Formula, System, Functional, Remark, Result
amorphous ternary oxide containing indium and gallium in a mole ratio of 1 to 1, "O atom (bonded to 2 In and 1 Ga; 2.78 Å from the defect) at an O vacancy (charge 0; the missing O was bonded to 3 In and 1 Ga; nearest metals Ga at 1.6 Å, In at 2.1 Å, In at 2.3 Å, In at 2.6 Å and In at 3.2 Å)", DFT-r2SCAN, such values missed their lab check; a learned potential made the glass, NQCC C_Q for ¹⁷O 5.47 MHz; EFG asymmetry parameter η 0.52
amorphous In-Ga-Zn oxide (In:Ga:Zn = 3:2:1), "O atom (bonded to 1 In and 2 Ga; to 2 In and 2 Ga without the defect; 2.45 Å from the defect) at an O vacancy holding two H (charge +2; as one H on metal and a hydroxyl; the missing O was bonded to 3 In and 1 Ga; nearest metals In at 2.1 Å, In at 2.2 Å, Ga at 2.4 Å, In at 2.4 Å and Ga at 3.7 Å)", LAK on r2SCAN geometries, "such values missed their lab check; a learned potential made the glass; the sign means little, as η is near 1", NQCC C_Q for ¹⁷O 3.33 MHz
non-crystalline In–Ga–Zn oxide with [In]:[Ga]:[Zn] = 2:3:1, "O atom (bonded to 1 In and 2 Ga; 3.60 Å from the defect) at an O vacancy (charge 0; the missing O was bonded to 1 In and 2 Ga; nearest metals Ga at 1.6 Å, Ga at 1.6 Å, In at 2.3 Å, Ga at 3.5 Å and Ga at 3.8 Å)", HSE06 on r2SCAN geometries, such values missed their lab check; a learned potential made the glass, NQCC C_Q for ¹⁷O 4.53 MHz
amorphous ternary oxide containing indium and gallium in a mole ratio of 3 to 1, "O atom (bonded to 4 In at 2.08 to 2.25 Å), defect-free, melt-quenched sample 5", r2SCAN with semicore states, "such values missed their lab check; a learned potential made the glass; the sign means little, as η is near 1", NQCC C_Q for ¹⁷O 2.24 MHz